Task: estimate the r2SCAN+rVV10 result for orthorhombic ZnCaSrAs₂ in Cmc2₁ (for T = 600 K).
Answer: intragranular κ_lat along the a axis (grain size 100 nm) 1.5 W/(m K), single-grain lattice thermal conductivity κl (b axis, 100 nm grain) 0.92 W/(m K) and lattice contribution to the thermal conductivity along c within one grain of size 100 nm 1.1 W/(m K)

Task: estimate the r²SCAN result for tetragonal AgCu₇ in P4/mmm.
Answer: intraband plasma frequency Ωp 8.7 eV, root mean square electron velocity on the Fermi surface 1.12 ×10⁶ m/s, N(EF) for both spins 0.28 per eV per atom, electron–phonon mass-enhancement parameter λ 0.15, transport EPC parameter 0.15 and phonon energy at which the cumulative transport electron-phonon coupling reaches half its total 17 meV

Q: What does HSE06 + SOC give for n-type conduction in orthorhombic AuLaBaTe₃ in Cmcm?
A: The Seebeck coefficient at 300 K and a carrier concentration of 1e+18 cm⁻³ is -480 μV K⁻¹, the Seebeck coefficient at 300 K and a carrier concentration of 1e+19 cm⁻³ is -284 μV K⁻¹, the Seebeck coefficient at 300 K and a carrier concentration of 1e+20 cm⁻³ is -108 μV K⁻¹ and the Seebeck coefficient at 300 K and a carrier concentration of 1e+21 cm⁻³ is -32 μV K⁻¹.

Q: What does r2SCAN+rVV10 give for monoclinic ThAg₂Ba₂Se₅ in C2/m (for T = 300 K)?
A: The v_median of heat carriers along the axis of largest κ is 1.3 km s⁻¹ and the median phonon scattering time for heat-carrying modes in the direction of best heat conduction is 8.2 ps.